Computed values

transition-state theory on HSE06-D3(BJ)//r²SCAN+rVV10 gives the reaction O-H* + HfCp(NMe2)3 → O-Hf(C5H5)(NMe2)2* + HNMe2 (HfCp(NMe2)3 = (cyclopentadienyl)tris(dimethylamido)hafnium) at a full inhibitor layer of acetylacetone (enol) (bound by Hacac + OH* → C5H7O2* + H2O; 3.3 per nm²), less one molecule per cell, on amorphous HfO$_2$ with 6.7 OH/nm² (A = 1.19 nm², P = 10 Pa) (remark: not checked against measurements; a surface atom is drawn up, over an unknown barrier; an unconfirmed saddle; one patch of a glass that a learned potential made; with estimated vibrations) an activation energy of the reaction from the adsorbed state, from the local Arrhenius slope at 250 °C of 1.54 eV, a decadic logarithm of the rate coefficient in s⁻¹ for reaction out of the adsorbed state at 250 °C of -4.3, a log10(k_−1/s⁻¹) for the reverse step at 250 °C of 11.1 and a log10 of the reaction probability at 250 °C of -16.8. transition-state theory on ωB97M-V//r²SCAN+rVV10 predicts that the reaction N-H* + Ti(NMe2)4 → N-Ti(NMe2)3* + HNMe2 (Ti(NMe2)4 = tetrakis(dimethylamido)titanium) on amorphous Si$_3$N$_4$ surface with 4.3 NH$_2$ nm⁻² and 4.3 NH nm⁻² (A = 1.16 nm², P = 10 Pa) (remark: r2SCAN+rVV10 missed its lab check on sticking probabilities; its edge-sharing tetrahedra may be unusually reactive; one patch of a glass that a learned potential made; the slab has a lower form) has an activation energy of the reaction from the adsorbed state, from the local Arrhenius slope at 250 °C of 0.57 eV, a decadic logarithm of the rate coefficient in s⁻¹ for reaction out of the adsorbed state at 250 °C of 4.9, a log10(k_−1/s⁻¹) for the reverse step at 250 °C of 8.7 and a log10 of the reaction probability at 250 °C of -4.8. transition-state theory on r²SCAN+rVV10 gives the reaction Mo(cht)(CO)3 → Mo(cht)(CO)2* + CO (Mo(cht)(CO)3 = tricarbonyl(cycloheptatriene)molybdenum) at a full inhibitor layer of (dimethylamino)trimethylsilane (bound by SiMe3(NMe2) + H* → SiC3H9* + C2H7N; 2.7 per nm²), less one molecule per cell, on amorphous Al$_2$O$_3$ with 7.2 OH/nm² (A = 1.11 nm², P = 10 Pa) (remark: not checked against measurements; an unconfirmed saddle; one patch of a glass that a learned potential made; the slab has a lower form; with estimated vibrations) an activation energy of the reaction from the adsorbed state, from the local Arrhenius slope at 250 °C of 1.63 eV, a log10 of the prefactor of the reaction from the adsorbed state in s⁻¹ at 250 °C of 13.1, a decadic logarithm of the rate coefficient in s⁻¹ for reaction out of the adsorbed state at 250 °C of -2.6, a log10(k_−1/s⁻¹) for the reverse step at 250 °C of 4.0 and a log10 of the reaction probability at 250 °C of -13.1. transition-state theory on optB88-vdW//r²SCAN+rVV10 gives the reaction O-H* + MoO2(acac)2 → O-MoO2(acac)* + Hacac (MoO2(acac)2 = bis(acetylacetonato)dioxomolybdenum) on amorphous Ta$_2$O$_5$ with 4.7 OH/nm² (A = 1.27 nm², P = 10 Pa) (remark: r2SCAN+rVV10 missed its lab check on sticking probabilities; a higher saddle may lie on the way; a lower path may exist; one patch of a glass that a learned potential made; the slab has a lower form) an activation energy of the reaction from the adsorbed state, from the local Arrhenius slope at 250 °C of 0.15 eV, a decadic logarithm of the rate coefficient in s⁻¹ for reaction out of the adsorbed state at 250 °C of 11.3, a log10(k_−1/s⁻¹) for the reverse step at 250 °C of 9.3 and a log10 of the reaction probability at 250 °C of 0.0. transition-state theory on optB88-vdW//r²SCAN+rVV10 gives the reaction SiMe3(OMe) → C4H11OSi* + H* (by C-H scission; SiMe3(OMe) = methoxytrimethylsilane) on clean (0001) facet of Ru (A = 1.01 nm², P = 10 Pa) (remark: r2SCAN+rVV10 missed its lab check on sticking probabilities) an activation energy of the reaction from the adsorbed state, from the local Arrhenius slope at 250 °C of 0.39 eV, a decadic logarithm of the rate coefficient in s⁻¹ for reaction out of the adsorbed state at 250 °C of 8.7, a log10(k_−1/s⁻¹) for the reverse step at 250 °C of 2.7 and a log10 of the reaction probability at 250 °C of -2.0. transition-state theory on rev-vdW-DF2//r²SCAN+rVV10 gives the reaction HfCl4 → HfCl3* + Cl* at a full inhibitor layer of benzenethiol (bound by PhSH → C6H5* + S* + ½ H2; 2.0 per nm²), less one molecule per cell, on clean (110) facet of W (A = 1.48 nm², P = 10 Pa) (remark: not checked against measurements; with estimated vibrations) an activation energy of the reaction from the adsorbed state, from the local Arrhenius slope at 250 °C of 0.25 eV, a decadic logarithm of the rate coefficient in s⁻¹ for reaction out of the adsorbed state at 250 °C of 10.7, a log10(k_−1/s⁻¹) for the reverse step at 250 °C of 7.7 and a log10 of the one-way (forward) rate per site in s⁻¹ at 250 °C, with no reverse reaction of 4.1. transition-state theory on ωB97M-V//r²SCAN+rVV10 predicts that the reaction O-H* + SiH3(NSi2H6) → O-SiH3* + disilazane on amorphous SiO$_2$ with 4.1 OH/nm² (A = 1.45 nm², P = 10 Pa) (remark: r2SCAN+rVV10 missed its lab check on sticking probabilities; one patch of a glass that a learned potential made; the slab has a lower form) has an activation energy of the reaction from the adsorbed state, from the local Arrhenius slope at 250 °C of 0.62 eV, a decadic logarithm of the rate coefficient in s⁻¹ for reaction out of the adsorbed state at 250 °C of 5.1, a log10(k_−1/s⁻¹) for the reverse step at 250 °C of 1.1 and a log10 of the reaction probability at 250 °C of -5.9. transition-state theory on rev-vdW-DF2//r²SCAN+rVV10 predicts that the reaction MoO2Cl2 → MoO2Cl* + Cl* at a full inhibitor layer of chlorotrimethylsilane (bound by SiMe3Cl → SiC3H9* + Cl*; 2.0 per nm²) on clean (110) facet of Mo (A = 1.54 nm², P = 10 Pa) (remark: not checked against measurements; an unconfirmed saddle; the inhibitors move aside, over an unknown barrier; with estimated vibrations) has an activation energy of the reaction from the adsorbed state, from the local Arrhenius slope at 400 °C of 0.21 eV, a decadic logarithm of the rate coefficient in s⁻¹ for reaction out of the adsorbed state at 400 °C of 11.7, a log10(k_−1/s⁻¹) for the reverse step at 400 °C of 9.9 and a log10 of the one-way (forward) rate per site in s⁻¹ at 400 °C, with no reverse reaction of 4.2.